CsRb2InBr3Cl [Pm]
functional: HSE06 hybrid DFT
ΔH_mix relative to CsRb2InBr4 (P2/m) and CsRb2InCl4 (P2/m): 4.224 meV per atom